1. Ga₄P₂SbAs in No. 82: DFT (PBEsol) D_calc 4.936 g cm⁻³, avg. NN distance rNN 2.406 Å, a 5.664 Å, lattice parameter c 11.27 Å, avg. distance from As to its 4 NNs 2.471 Å, avg. distance from Sb to its 4 NNs 2.596 Å